First-principles data

- monoclinic Ga2O3, C incorporated on the O sublattice, 3-coordinated O site (two tetrahedral Ga neighbors), q = -1, 1 unpaired electron(s), free-carrier scattering excluded, isotropic average: r2SCAN + T-matrix and Boltzmann transport (remark: this method missed its lab check on dopants that give free carriers; the defect's scattering is probably a little low; leaves out scattering by the defect's spin or reorientation) 300 K lattice thermal conductivity at a defect density of 1E17 cm-3 18.7 W m⁻¹ K⁻¹, κ_lat(300 K) at a defect concentration of 1×10¹⁸ cm⁻³ 18.7 W m⁻¹ K⁻¹, phononic thermal conductivity at 300 K with 1 × 10¹⁹ defects per cubic centimetre 18.6 W m⁻¹ K⁻¹, lattice contribution to the thermal conductivity at 300 K with 1 × 10²⁰ defects per cm³ 17.7 W m⁻¹ K⁻¹, kL (300 K, defect conc. 1e21 cm⁻³) 13.3 W m⁻¹ K⁻¹
- bixbyite In2O3 (Ia-3), Mn on In's site, C2-symmetric In site, charge +1, 3 unpaired electrons, no free-carrier scattering: r2SCAN + T-matrix and Boltzmann transport (remark: this method missed its lab check on dopants that give free carriers; the defect's scattering is probably a little low; leaves out scattering by the defect's spin or reorientation) 300 K lattice thermal conductivity at a defect density of 1E17 cm-3 13.4 W m⁻¹ K⁻¹, κ_lat(300 K) at a defect concentration of 1×10¹⁸ cm⁻³ 13.4 W m⁻¹ K⁻¹, phononic thermal conductivity at 300 K with 1 × 10¹⁹ defects per cubic centimetre 13.3 W m⁻¹ K⁻¹, lattice contribution to the thermal conductivity at 300 K with 1 × 10²⁰ defects per cm³ 12.4 W m⁻¹ K⁻¹, kL (300 K, defect conc. 1e21 cm⁻³) 8.96 W m⁻¹ K⁻¹